| compound | case | method | remark | harmonic frequency [cm^-1] | harmonic frequency of the deuterated isotopologue (D replacing H) [cm^-1] |
|---|---|---|---|---|---|
| α-cristobalite SiO2(101) with 4.9 single silanols per nm² | band of the skeletal bend at N bonded to two C and Hf (mixed with the Hf-N stretch of N bonded to two C and Hf; bend of OH bonded to Hf and Zr; one mode per cell) at the reacting site after the step Zr-O-H* + Hf(NMe2)4 → Zr-O-Hf(NMe2)3* + HNMe2 (earlier: ZrCl4 binds at O-H and loses Cl as HCl, then H2O replaces the grafted group's Cl with OH, releasing HCl (three times)), 1.6 nm² cell | r²SCAN+rVV10 | such values missed their lab check in r2SCAN+rVV10; the product may have lower forms | 489 | 428 |